{"compound": "wurtzite cadmium sulfide", "space_group": "P63mc", "method": "DFT-LDA", "compression modulus [GPa]": 76, "measured": "bulk modulus = 62 GPa"}
{"compound": "tetragonal HfAgF6", "space_group": "I4/mmm", "method": "DFT (PBEsol)", "calculated VBM–CBM gap [eV]": 0.00}
{"compound": "trigonal Sc2GaF9", "space_group": "P-3m1", "system": "-3.6% axial strain in the [0001] direction", "method": "GLLB-SC", "electron effective mass m* [m_0]": 0.99}
{"compound": "orthorhombic CaMn2N3", "space_group": "Cmcm", "method": "PBEsol+DMFT", "largest long-lived d-shell local moment in the paramagnetic state [μB]": 0.486, "maximum instantaneous local moment of a d shell [μB]": 1.974, "quasiparticle mass renormalization": 1.539}
{"compound": "orthorhombic Co2Pd2Cu3", "space_group": "Imm2", "system": "with the lattice vectors of Co2Pd2Ni3", "method": "DFT (PBEsol)", "magnetic moment [μB/atom]": 0.56}
{"compound": "tetragonal Au4Zn2Al", "space_group": "I4/mmm", "system": "(001) in-plane biaxial strain of +1.6%", "method": "r2SCAN meta-GGA", "εzz (z normal to the (001) plane) [%]": -2.731}
{"compound": "monoclinic LiBi2NbSe6", "space_group": "C2/m", "method": "DFT (PBEsol)", "V/N [Å³/atom]": 27.3}
{"compound": "rock-salt indium arsenide", "method": "DFT (PBEsol)", "Voigt-Reuss-Hill Poisson ratio ν_VRH": 0.324, "polycrystalline longitudinal sound velocity [km/s]": 4.003, "transverse sound velocity vt of the polycrystalline aggregate [km/s]": 2.045, "θD from elastic constants [K]": 241.6, "measured": "InAs (F-43m): Poisson's ratio = 0.3, longitudinal speed of sound = 4.35 km/s, transverse speed of sound = 2.35 km/s; InAs (sphalerite, F-43m): Debye temperature = 249 K"}